When La$_{5}$IrS$_{4}$ (space group I4/mmm) is calculated with r2SCAN+rVV10, the bulk modulus B$_{0}$ is 83 GPa.
When Hf$_{2}$Ni$_{6}$Ga (space group P$\bar{3}$m1) is calculated with r2SCAN meta-GGA, the optical dielectric constant (real part, 633 nm) is -4.3 and the Im(ε) at 633 nm is 24.
When Sc4GaSnC2 (space group P-6m2) is calculated with r2SCAN meta-GGA, the mean atomic volume is 18 Å³/atom.
We ran r2SCAN+U on Sr2YMn2AlO7 (space group Ima2) and found that its number of electrons in occupied 4d states per Y atom is 1.3, its occupied Y 4d band center relative to the valence band maximum is -4.21 eV, its number of electrons in occupied 3d states per Mn atom is 5.2, its occupied Mn 3d band center relative to the valence band maximum is -3.19 eV, its number of electrons in occupied 3p states per Al atom is 0.7 and its occupied Al 3p band center relative to the valence band maximum is -5.57 eV.
When Dy$_{5}$Mn$_{2}$O$_{12}$ (space group C2/m) is calculated with r2SCAN+U, the E$_{f}$ is -3.3 eV atom⁻¹.
When MnRh$_{2}$Al$_{3}$ (space group P4/mmm) is calculated with r2SCAN meta-GGA, the bulk modulus B$_{0}$ is 156 GPa.
We ran r2SCAN+rVV10 on Rb2AmBr6 (space group C2/m) and found that its m(Am) is 5.36 μ_B.
We ran r2SCAN meta-GGA on HfCoRuIn (space group F-43m) and found that its fraction of incident sunlight absorbed by an opaque specimen is 47 %, its light transmittance τ$_{v}$ of a 10 nm layer is 27 % and its average interband ε₂ between 800 and 2500 nm is 37.